Calculations on Ta2Si (I4/mcm, tetragonal) with r2SCAN+SOC yield a DOS within ~0.4 eV of EF of 0.484 states/eV per atom.
With GGA-PBEsol, we obtain for O-site Cl (site 1 of 2) in paramelaconite (Cu4O3) (substituted fraction x = 1/12) (remark: doubtful: it relaxed to a cell whose proportions differ from the given one's by over 8%) a DOS within ~0.4 eV of EF of 0.489 states/eV per atom, a spin polarization near the Fermi level of -6.12 %, a net spin magnetic moment per cell of 0.796 Bohr magnetons and a largest local spin magnetic moment μ_spin of 0.138 Bohr magnetons.
With HSE06, we obtain for a neutral Au-on-Sn antisite (site 1 of 3) in Ba2Au3Sn4As (P-4m2) (30-atom cell) a DOS within ~0.4 eV of EF of 0.379 states/eV per atom.
Calculations on Si-site Ga (site 2 of 2) in CaZrMn4Si4 (P4/mmm, tetragonal) (substituted fraction x = 1/16) with GGA-PBEsol yield a DOS within ~0.4 eV of EF of 0.630 states/eV per atom, a net spin magnetic moment per cell of 30.15 Bohr magnetons and a largest local spin magnetic moment μ_spin of 2.002 Bohr magnetons.
With GGA-PBEsol, we obtain for Si7C5Ge2 (Imm2, orthorhombic) a DOS within ~0.4 eV of EF of 0.115 states/eV per atom.
Calculations on Nb5Au2 (I4/mmm, tetragonal) with v2-sregTM yield a DOS within ~0.4 eV of EF of 0.919 states/eV per atom.
With HSE06, we obtain for Ba-site K in BaMgAu2Al2 (P-3m1, trigonal) (substituted fraction x = 1/9) a DOS within ~0.4 eV of EF of 0.341 states/eV per atom.
Calculations on Ni substituting for Fe in Sr2FeGa3 (P63/mmc) (1 in 6) with r²SCAN (remark: not the ground state) yield a DOS within ~0.4 eV of EF of 0.476 states/eV per atom, a spin polarization near the Fermi level of -17.90 %, a net spin magnetic moment per cell of 13.43 Bohr magnetons and a largest local spin magnetic moment μ_spin of 3.054 Bohr magnetons.
With r²SCAN, we obtain for a neutral C interstitial in Ba8IrO2 (P-1) (33-atom cell) a DOS within ~0.4 eV of EF of 0.858 states/eV per atom.
Calculations on a neutral Mg-site vacancy (site 1 of 3) in Mg5Ag4Cu (P4/mmm, tetragonal) (40-atom simulation cell) with r2SCAN+D4 yield a DOS within ~0.4 eV of EF of 0.289 states/eV per atom.
With r²SCAN, we obtain for a neutral Hf-on-Ga antisite defect in Hf6RuGa2 (P-62m, hexagonal) (27-atom simulation cell) a DOS within ~0.4 eV of EF of 0.887 states/eV per atom.
Calculations on Pd-site Pb (site 3 of 4) in Pd2BiO4 (P-1, triclinic) (substituted fraction x = 1/8) with r²SCAN yield a DOS within ~0.4 eV of EF of 0.157 states/eV per atom.
Calculations on Y2TaPd9 (P4/mmm, tetragonal) with HSE06 yield a DOS within ~0.4 eV of EF of 0.123 states/eV per atom.
With r2SCAN+rVV10, we obtain for Y2Ni3Cu (P6_3/mmc, hexagonal) a DOS within ~0.4 eV of EF of 0.573 states/eV per atom.
With optB88-vdW, we obtain for TaNbW2S8 (P-6m2, hexagonal) a DOS within ~0.4 eV of EF of 0.362 states/eV per atom.
Calculations on a neutral Cu interstitial in MoSi2O6 (C2/c) (36-atom cell) with r²SCAN yield a DOS within ~0.4 eV of EF of 0.161 states/eV per atom, a spin polarization near the Fermi level of -6.19 %, a net spin magnetic moment per cell of 1.009 Bohr magnetons and a largest local spin magnetic moment μ_spin of 1.155 Bohr magnetons.